First-principles data

[GGA-PBE] NiHf2 (I4/mcm, tetragonal): bulk modulus = 132 GPa
[r²SCAN] KIrSn4 (I4/mcm): bulk modulus = 35 GPa
[r²SCAN] Ga3Zr2 (Fdd2, orthorhombic): bulk modulus = 122 GPa
[r²SCAN] ThB4 (P4/mbm): bulk modulus = 204 GPa
[r2SCAN+rVV10] Sc2PbRb3O4 (P1, triclinic): bulk modulus = 24 GPa
[r²SCAN] Al3ErC3 (Pnma, orthorhombic): bulk modulus = 171 GPa
[r²SCAN] Hg2Li6S5 (C2/m, monoclinic): bulk modulus = 16 GPa
[r²SCAN] AlIn2Pt8 (P4/mmm, tetragonal): bulk modulus = 206 GPa
[r²SCAN] Gd3AlC (Pm-3m): bulk modulus = 75 GPa
[r2SCAN+rVV10] MoWO5Cl2 (P-1, triclinic): bulk modulus = 37 GPa
[r²SCAN] Co3MoB2 (P6/mmm, hexagonal): bulk modulus = 306 GPa
[r²SCAN] MnGdSi (P4/nmm, tetragonal): bulk modulus = 80 GPa
[r²SCAN] SnNiLa2Te (P63/mmc, hexagonal): bulk modulus = 65 GPa
[r²SCAN] α-cristobalite BeF2 (P41212): bulk modulus = 9 GPa; vs experiment: BeF2 (amorphous): bulk modulus = 19 GPa (adiabatic)
[r2SCAN+rVV10] BiMg7 (P-6m2, hexagonal): bulk modulus = 42 GPa
[r²SCAN] PdRuBaSb2 (P4/nmm, tetragonal): bulk modulus = 67 GPa
[r2SCAN+rVV10] BaMoO3(SeO3) (P21/c): bulk modulus = 64 GPa
[r²SCAN] yttrium tantalate (YTaO4) (I41/amd, tetragonal): bulk modulus = 138 GPa
[r²SCAN] Al3GaLa (I4mm, tetragonal): bulk modulus = 76 GPa
[r²SCAN] CrHfB4 (Cmmm, orthorhombic): bulk modulus = 257 GPa
[GGA-PBE] Sr3Ge2O7 (I4/mmm, tetragonal): bulk modulus = 130 GPa
[r²SCAN] Bi2PtRh3Sb2 (Pm, monoclinic), spin-restricted: bulk modulus = 132 GPa
[r2SCAN+rVV10] LiGa2IBr6 (P21): bulk modulus = 10 GPa
[r²SCAN] LaIrIn (Pnma): bulk modulus = 102 GPa
[r²SCAN] Sc2SiI (P63/mmc, hexagonal): bulk modulus = 52 GPa
[r²SCAN] Au2ThGe2 (C2/m, monoclinic): bulk modulus = 105 GPa
[r²SCAN] RuGdC2 (Cmcm, orthorhombic): bulk modulus = 176 GPa
[GGA-PBE] AlCuY (P-62m, hexagonal): bulk modulus = 83 GPa
[r²SCAN] SnAgLa (P63mc, hexagonal): bulk modulus = 66 GPa
[r²SCAN] Th3O4NH (I-4m2, tetragonal): bulk modulus = 175 GPa
[r²SCAN] Ag4SrSb2 (R-3m, rhombohedral): bulk modulus = 58 GPa
[r²SCAN] TiNiAs (P-62m), no spin: bulk modulus = 172 GPa